hydroxylated m-ZrO2(-111), bridging OH coverage 4.5 nm⁻², reaction O-H* + Zr(NMe2)4 → O-Zr(NMe2)3* + HNMe2 (Zr(NMe2)4 = tetrakis(dimethylamido)zirconium) at a full inhibitor layer of (dimethylamino)trimethylsilane (bound by SiMe3(NMe2) + H* → SiC3H9* + C2H7N; 3.0 per nm²), less one molecule per cell,, 1.33 nm² periodic slab, gas held at 10 Pa / transition-state theory on HSE06-D3(BJ)//r2SCAN+rVV10 (remark: not checked against measurements; a higher saddle may lie on the way; an unconfirmed saddle; with estimated vibrations) / Arrhenius activation energy of the reaction from the adsorbed state (250 °C): 0.49 eV / log10 of the rate constant of the reaction from the adsorbed state in s⁻¹ (250 °C): 8.4 / log10 of the reverse rate constant in s⁻¹ (250 °C): 4.5 / log10 of the reaction probability per collision (250 °C): -2.7